Calculated properties

We ran DFT-r2SCAN on W7Mo (space group R-3m) and found that its volumetric mass density is 18.08 g/cc, its energy above the lowest-energy combination of other phases is -1 meV per atom, its cohesive energy E_c is 7.68 eV/atom and its density of states at the Fermi level is 0.37 per eV per atom.
We ran DFT-r2SCAN on the Ca3Ni3Ga8(100) surface (space group Immm) (nonmagnetic calculation) and found that its work function is 4.0 eV.
We ran derived from HSE06, and from the study of self-trapping (r2SCAN, with the carrier's self-interaction removed), with any spin-orbit correction on MgZrO3 (space group R3c) and found that its calculated band gap (including any spin-orbit correction) minus the self-trapped electron level depth is 5.17 eV.
We ran DFT-r2SCAN on SrNiGe3 (space group I4mm) and found that its mean atomic volume is 19 A^3/atom.
When inverse spinel Fe3O4 is calculated with DFT-r2SCAN, the heat of formation is -1.6 eV/atom. As measured, it has a formation enthalpy of -1118.4 kJ/mol (magnetite, 298.15 K).
When CuSbTe (space group C2/m) is calculated with RPBE (remark: on (100)), the RPBE electric double-layer capacitance is 10.9 μF/cm² and the potential of zero charge (RPBE) is -0.91 V.
When HgCd2Te3 (space group Cc) is calculated with HSE06+D3, the heat of formation is -0.4 eV/atom.
When Ca2Zn2Te (space group P-6m2) (nonmagnetic calculation) is calculated with DFT-r2SCAN, the mean atomic volume is 27 A^3/atom.
When YHfZr2N4 (space group R3m) is calculated with DFT-r2SCAN, the mean atomic volume is 12 A^3/atom.
When ilmenite ZnSnO3 is calculated with HSE06 with spin-orbit coupling where it matters, over all directions, the electron effective mass m* is 0.25 m0.
We ran PET-MAD, on structures that it relaxed and DFT didn't on the Fe3Ir5(221) surface (space group Cmmm) (remark: on (221), next to Fe) and found that its energy barrier for H2(ads) dissociation from a machine learning force field (MLFF), with structures optimised by the same model is 0.03 eV and its transition-state energy for H2 dissociation (MLIP energies and geometries) is -0.62 eV.
When Cs2Mg3SnP4 (space group Cm) is calculated with DFT-r2SCAN, the rigidity modulus is 23 GPa and the elastic modulus (E) is 58 GPa.